| crystal | system | theory | remark | isotropic ²⁵Mg hyperfine coupling a [MHz] | axial ²⁵Mg hyperfine coupling b (A∥ = a + 2b) [MHz] |
|---|---|---|---|---|---|
| magnesium oxide | Na-for-Mg substitution adjacent to a Li-for-Mg substitution (Na_Mg–Li_Mg), charge -1, spin 1/2, about Cs symmetry, nucleus: Mg with 6 O at 2.03 to 2.12 Å, 2.11 Å from the atom with the most spin | PBEsol on HSE06 geometries | HSE06, which gave the structure, may spread the hole too far; the isotropic part lacks core polarization | 2.44 | -0.39 |